Computed values

Task: estimate the RPBE//rev-vdW-DF2 result for the reaction Ir(C2H4)2(acac)* → Ir(C2H4)(acac)* + C2H4* on Ir(211) precovered with 7.7 CO per nm² (1.82 nm² cell, acac: acetylacetonate) (remark: DFT didn't follow the whole path).
Answer: apparent activation barrier, referenced to the gas-phase reactant 4.60 eV

Q: What does r2SCAN give for the 12 non-hydroxyl O atoms (those within 4 Å of the defect) at interstitial H (charge -1; as a hydroxyl; nearest metals Zn at 2.6 Å, Zn at 2.6 Å, In at 2.7 Å, In at 2.7 Å and Zn at 3.0 Å) in a-InZnO (In:Zn = 1:1) (remark: not checked against measurements; a learned potential made the glass; it may ionize in a larger cell; metals trap two of the electrons, and in HSE06 such forms are almost never as stable as charge +1; includes a lasting rearrangement of the glass; without the cell's charged background, about 0.2 eV higher per unit of positive charge)?
A: The average initial-state O 1s BE shift vs. the same atoms in the defect-free cell is -0.05 eV.

Q: What does r2SCAN give for an O atom (bonded to 4 Zn; 3.77 Å from the defect) at interstitial H (charge -1; as a hydroxyl; nearest metals Ga at 2.5 Å, Zn at 2.6 Å, Ga at 2.7 Å, Zn at 2.7 Å and Zn at 2.7 Å) in a-GaZnO (Ga:Zn = 1:2) (remark: such values missed their lab check; a learned potential made the glass; metals trap two of the electrons, and in HSE06 such forms are almost never as stable as charge +1)?
A: The ¹⁷O quadrupolar coupling constant C_Q is 1.74 MHz and the quadrupole asymmetry parameter η is 0.55.

Q: What does ωB97M-V/SMD//B3LYP-D4 give for the first transition state in the aqueous cleavage of the Si-H bond of Si(SiH3)3-H (a cluster model of silicon) by OH⁻ (1 further explicit water, etchant at 1 mol/L, associative path; at this point: Si-O forms)?
A: The WBI of the Si–H bond to the leaving group is 0.82, the net atomic charge of the silicon centre from intrinsic atomic orbitals is 0.14 e, the IAO charge on the leaving H is -0.24 e and the Wiberg index of the developing Si···O bond is 0.18.

Q: What does HISS give for the Ge_Ga-V_Ga complex in wurtzite GaN (net spin moment: 2 μB for charge 0, 1 μB for charge -1) (remark: such barriers missed their lab check, and real ones can be far lower)?
A: The Marcus barrier for conduction-band electron capture by the 0 charge state is 0.73 eV and the non-radiative hole-capture barrier by Marcus theory, starting from charge state -1 is 0.48 eV.

Q: What does RPBE//rev-vdW-DF2 give for the reaction HI* → H* + I* on Si-terminated NiSi2(111) precovered with 6.9 I per nm² (1.15 nm² surface supercell) (remark: any barrier to entering the layer is left out)?
A: The apparent activation barrier, referenced to the gas-phase reactant is 0.96 eV.

Task: estimate the r2SCAN+rVV10 in VASP result for CO2 on Si(100)-(2×1) with each dimer atom capped by a single F (molecular adsorption, coverage 0.85 nm⁻²) (remark: not checked against measurements; at best metastable, as a reacted form is lower in r2SCAN+rVV10).
Answer: electronic adsorption energy ΔE_ads, exothermic negative -0.39 eV

Task: estimate the r2SCAN+rVV10 result for Fe_i in Te-I (remark: a lower state may be missing).
Answer: number of unpaired electrons per defect of charge +2 4, number of unpaired electrons per defect of charge +1 3, number of unpaired electrons per defect of charge 0 2, local magnetic moment on the Fe atom in charge state +2, within its PAW sphere 3.17 μB, local magnetic moment on the Fe atom in charge state +1, within its PAW sphere 2.86 μB and local magnetic moment on the Fe atom in charge state 0, within its PAW sphere 2.52 μB

Q: What does PBEsol give for randomly placed Cl atoms on Si sites in RhSi [Pnma] (6.0 per 100 lattice sites, or 12% of the Si sites) (remark: a cell changed shape, which a film might not allow)?
A: The RMS atomic displacement from lattice sites is 0.14 angstrom and the ε₁,max over all cells, relative to the perfect crystal at equal volume, ±2 points is 4.9 %.

Task: estimate the r2SCAN on rescaled RPBE geometries result for interstitial He in Co [P63/mmc] (ferromagnetic, another low site, He next to 4 Co, 1.39 Å from the nearest ideal Co site) (remark: not checked against measurements; this functional tends to overestimate metals' moments).
Answer: E − E_min(RPBE), E_min at the site with He next to 3 Co, without ZPE 0.01 eV

Task: estimate the ωB97X-D3(BJ) result for gaseous TeMe(OtBu) (name: (tert-butoxo)(methyl)tellurium).
Answer: Te(center)–C(ligand) distance 2.115 angstrom, interatomic distance d(Te-O) 1.954 angstrom and θ(C–Te–O) 96 °

Task: estimate the ωB97X-D3(BJ) result for the transition state of the gas-phase ligand exchange MoO2(acac)2 + SiH2Cl2 → MoO2(acac)Cl + SiH2ClOC(CH3)(CHC(CH3)(O)) (singlet path; acac: acetylacetonate).
Answer: imag. freq. (abs. value) 89 cm-1 and total Hirshfeld charge of the reactant 1 fragment 0.24 e